Calculated properties

pristine monoclinic HfO2(-111), surface Hf atom (bonded to 6 O, and to N of the adsorbate; 1.3 Å below the adsorbate-free surface's top heavy atom; one of 2 alike) beside reacted benzotriazole (split into C6H4N3 (on Hf) and H (on O)), 0.76 nm⁻² coverage by r2SCAN ΔSCF on r2SCAN+rVV10 geometries (remark: its lab check passed, but had no case like this; its calibration, in a metal, may not carry over; other products may be lower; less sure for a transition metal in a compound) => Hf 4f7/2 core-level binding energy (CLBE, from the surface's pre-adsorption vacuum level, aligned to one measured peak) 21.49 eV